Simulation summary

r2SCAN on HSE06 geometries run on monoclinic ZrO2 [P21/c], interstitial H next to interstitial H, charge +1, spin 1/2, about C1 symmetry, nucleus: Zr with 7 O at 2.07 to 2.27 Å, 3.25 Å from the atom with the most spin (remark: hardly checked against measurements for such a metal; this charge is never the stable one; much of the isotropic part may be the PAW potential's error; the isotropic part is numerically unsure by about 3 MHz; the orbital term is left out, and may be large; the isotropic part lacks core polarization; in a test radical the isotropic part was over 25% off the all-electron value) finished: ⁹¹Zr Fermi contact term A_iso = 24.3 MHz